Computed values

amorphous Ga-Zn oxide (Ga:Zn = 1:2), O vacancy holding one H (charge 0; as H on metal; the missing O was bonded to 1 Ga and 3 Zn; nearest metals Zn at 1.7 Å, Zn at 2.0 Å, Zn at 2.1 Å, Ga at 2.2 Å and Zn at 3.3 Å) by HSE06 on r²SCAN geometries (remark: not checked against measurements; a learned potential made the glass; this form is never the stable one in HSE06) -> standard deviation of the complete electron paramagnetic resonance line shape from hyperfine coupling to indium, gallium and hydrogen nuclei 23.6 mT, RMS field spread σ_B of the whole In, Ga and H EPR hyperfine pattern about its center of gravity (largest single-nucleus contribution excluded) 2.4 mT, unpaired-spin participation ratio relative to the cell size (about 160 atoms) 0.068
In-Ga-Zn oxide (amorphous, 1:4:1 metal atomic ratio), O vacancy (charge +1; the missing O was bonded to 2 Ga and 1 Zn; nearest metals Ga at 1.7 Å, Zn at 1.7 Å, Ga at 2.9 Å, Ga at 3.1 Å and Ga at 3.3 Å) by LAK on r²SCAN geometries (remark: not checked against measurements; a learned potential made the glass; this form is never the stable one in HSE06) -> standard deviation of the complete electron paramagnetic resonance line shape from hyperfine coupling to indium, gallium and hydrogen nuclei 98.5 mT, RMS field spread σ_B of the whole In, Ga and H EPR hyperfine pattern about its center of gravity (largest single-nucleus contribution excluded) 6.3 mT, unpaired-spin participation ratio relative to the cell size (about 170 atoms) 0.034
amorphous In-Ga-Zn oxide (In:Ga:Zn = 2:3:1), O vacancy with one H 3.4 Å away (charge 0; as H on metal; the missing O was bonded to 2 In and 2 Ga; the metals nearest to the vacant site are In at 2.2 Å, In at 2.3 Å, Zn at 2.4 Å, In at 2.7 Å and Ga at 3.2 Å) by HSE06 on r²SCAN geometries (remark: not checked against measurements; a learned potential made the glass; this form is never the stable one in HSE06) -> standard deviation of the complete electron paramagnetic resonance line shape from hyperfine coupling to indium, gallium and hydrogen nuclei 319.3 mT, RMS field spread σ_B of the whole In, Ga and H EPR hyperfine pattern about its center of gravity (largest single-nucleus contribution excluded) 157.5 mT, unpaired-spin participation ratio relative to the cell size (about 170 atoms) 0.053
In-Ga-Zn oxide (amorphous, 10:1:1 metal atomic ratio), O vacancy holding one H (charge 0; with one electron trapped on metals) by HSE06 on r²SCAN geometries (remark: not checked against measurements; a learned potential made the glass; such forms are almost never the stable ones; most sites may ionize in a larger cell; some sites have a separate and much higher structure than the next lower charge's) -> square root of the second central moment of the full In, Ga and H EPR hyperfine pattern (mean over 6 sites) 512.6 mT, rms width of the whole ESR spectrum from In, Ga and H hyperfine splittings (smallest of 6 sites) 267.1 mT, greatest overall electron spin resonance rms line width due to In, Ga and H hyperfine structure among 6 sites 716.5 mT, spread in overall ESR rms width from combined In, Ga and H hfs (1σ over 6 sites) 176.1 mT
In-Ga-Zn oxide (amorphous, 1:3:6 metal atomic ratio), O vacancy holding one H (charge 0; as H on metal; the missing O was bonded to 2 Ga and 2 Zn; nearest metals Ga at 1.8 Å, Ga at 2.1 Å, Zn at 2.5 Å, Zn at 2.9 Å and Zn at 2.9 Å) by LAK on r²SCAN geometries (remark: not checked against measurements; a learned potential made the glass; this form is never the stable one in HSE06) -> standard deviation of the complete electron paramagnetic resonance line shape from hyperfine coupling to indium, gallium and hydrogen nuclei 73.7 mT, RMS field spread σ_B of the whole In, Ga and H EPR hyperfine pattern about its center of gravity (largest single-nucleus contribution excluded) 41.7 mT, unpaired-spin participation ratio relative to the cell size (about 150 atoms) 0.058
a-InGaO (In:Ga = 3:1), O vacancy (charge +1; the missing O was bonded to 2 In and 1 Ga; nearest metals Ga at 1.7 Å, In at 2.3 Å, In at 2.4 Å, In at 3.1 Å and Ga at 3.5 Å) by HSE06 on r²SCAN geometries (remark: not checked against measurements; a learned potential made the glass; this form is never the stable one in HSE06) -> standard deviation of the complete electron paramagnetic resonance line shape from hyperfine coupling to indium, gallium and hydrogen nuclei 72.1 mT, RMS field spread σ_B of the whole In, Ga and H EPR hyperfine pattern about its center of gravity (largest single-nucleus contribution excluded) 17.3 mT, unpaired-spin participation ratio relative to the cell size (about 180 atoms) 0.034
amorphous Ga-Zn oxide (Ga:Zn = 5:1), interstitial H (charge 0; as unbonded H; nearest metals Zn at 2.4 Å, Ga at 2.6 Å, Ga at 2.7 Å, Ga at 2.7 Å and Ga at 2.8 Å) by HSE06 on r²SCAN geometries (remark: not checked against measurements; a learned potential made the glass; this form is never the stable one in HSE06) -> standard deviation of the complete electron paramagnetic resonance line shape from hyperfine coupling to indium, gallium and hydrogen nuclei 22.7 mT, RMS field spread σ_B of the whole In, Ga and H EPR hyperfine pattern about its center of gravity (largest single-nucleus contribution excluded) 2.6 mT, unpaired-spin participation ratio relative to the cell size (about 170 atoms) 0.016
a-InGaO (In:Ga = 2:1), O vacancy (charge +1; the missing O was bonded to 2 In and 1 Ga; nearest metals In at 2.0 Å, Ga at 2.0 Å, In at 2.0 Å, In at 3.5 Å and In at 3.9 Å) by r2SCAN meta-GGA (remark: not checked against measurements; a learned potential made the glass; the structure isn't a minimum in HSE06; it may ionize in a larger cell; this form is never the stable one in HSE06) -> standard deviation of the complete electron paramagnetic resonance line shape from hyperfine coupling to indium, gallium and hydrogen nuclei 262.0 mT, RMS field spread σ_B of the whole In, Ga and H EPR hyperfine pattern about its center of gravity (largest single-nucleus contribution excluded) 170.4 mT, unpaired-spin participation ratio relative to the cell size (about 180 atoms) 0.076
a-InZnO (In:Zn = 1:2), O vacancy with one H 2.4 Å away (charge 0; as H on metal; the missing O was bonded to 2 In and 1 Zn; the metals nearest to the vacant site are In at 1.8 Å, Zn at 1.8 Å, In at 2.4 Å, In at 3.1 Å and Zn at 3.7 Å) by LAK on r²SCAN geometries (remark: not checked against measurements; a learned potential made the glass; this form is never the stable one in HSE06) -> standard deviation of the complete electron paramagnetic resonance line shape from hyperfine coupling to indium, gallium and hydrogen nuclei 279.1 mT, RMS field spread σ_B of the whole In, Ga and H EPR hyperfine pattern about its center of gravity (largest single-nucleus contribution excluded) 3.6 mT, unpaired-spin participation ratio relative to the cell size (about 160 atoms) 0.057
a-InGaO (In:Ga = 1:1), O vacancy holding one H (charge 0; with one electron trapped on metals) by r2SCAN meta-GGA (remark: not checked against measurements; a learned potential made the glass; such forms are almost never the stable ones; some sites may ionize in a larger cell; some sites have a separate and much higher structure than the next lower charge's) -> square root of the second central moment of the full In, Ga and H EPR hyperfine pattern (mean over 12 sites) 380.8 mT, rms width of the whole ESR spectrum from In, Ga and H hyperfine splittings (smallest of 12 sites) 95.4 mT, greatest overall electron spin resonance rms line width due to In, Ga and H hyperfine structure among 12 sites 784.6 mT, spread in overall ESR rms width from combined In, Ga and H hfs (1σ over 12 sites) 278.0 mT
amorphous InGaZnO4 of low density (5.53 g/cm³), O vacancy holding one H (charge 0; as H on metal; the missing O was bonded to 1 In, 1 Ga and 1 Zn; nearest metals Ga at 1.7 Å, Zn at 2.2 Å, In at 2.3 Å, Ga at 2.8 Å and Ga at 3.3 Å) by LAK on r²SCAN geometries (remark: not checked against measurements; a learned potential made the glass; it may ionize in a larger cell; this form is never the stable one in HSE06) -> standard deviation of the complete electron paramagnetic resonance line shape from hyperfine coupling to indium, gallium and hydrogen nuclei 760.1 mT, RMS field spread σ_B of the whole In, Ga and H EPR hyperfine pattern about its center of gravity (largest single-nucleus contribution excluded) 32.2 mT, unpaired-spin participation ratio relative to the cell size (about 170 atoms) 0.033
a-GaZnO (Ga:Zn = 1:1), O vacancy holding one H (charge 0; as H on metal; the missing O was bonded to 2 Ga and 2 Zn; nearest metals Zn at 1.8 Å, Ga at 2.1 Å, Zn at 2.6 Å, Ga at 2.8 Å and Zn at 3.1 Å) by r2SCAN meta-GGA (remark: not checked against measurements; a learned potential made the glass; it may ionize in a larger cell; this form is never the stable one in HSE06) -> standard deviation of the complete electron paramagnetic resonance line shape from hyperfine coupling to indium, gallium and hydrogen nuclei 97.0 mT, RMS field spread σ_B of the whole In, Ga and H EPR hyperfine pattern about its center of gravity (largest single-nucleus contribution excluded) 7.3 mT, unpaired-spin participation ratio relative to the cell size (about 160 atoms) 0.045
a-GaZnO (Ga:Zn = 2:1), O vacancy (charge +1; the missing O was bonded to 3 Ga; nearest metals Ga at 1.6 Å, Ga at 2.1 Å, Ga at 2.2 Å, Ga at 3.1 Å and Zn at 3.3 Å) by HSE06 on r²SCAN geometries (remark: not checked against measurements; a learned potential made the glass; this form is never the stable one in HSE06) -> standard deviation of the complete electron paramagnetic resonance line shape from hyperfine coupling to indium, gallium and hydrogen nuclei 89.3 mT, RMS field spread σ_B of the whole In, Ga and H EPR hyperfine pattern about its center of gravity (largest single-nucleus contribution excluded) 11.1 mT, unpaired-spin participation ratio relative to the cell size (about 170 atoms) 0.032